DFT results

We ran DFT-r2SCAN on Co at the Cu(111)/α-Al2O3(0001) coincidence interface with Al-terminated α-Al2O3 (most stable solute position, Γ = 1/0.72 atoms/nm², 13:4 interface supercell, twisted by 13.9°, Al2O3 lattice strained -4.2% and -4.2%) (remark: an idealized interface, with no sites tried inside the Al2O3) and found that its nearest O neighbour distance from the Co solute is 2.00 angstrom, its nearest Cu neighbour distance from the Co solute is 2.28 angstrom, its nearest Al neighbour distance from the Co solute is 2.63 angstrom, its Co solute charge from Bader analysis is 0.54 e, its magnetic moment of the Co solute (Hirshfeld) is 1.84 μ_B and its volume of the Voronoi polyhedron around the Co solute is 11.6 Å^3.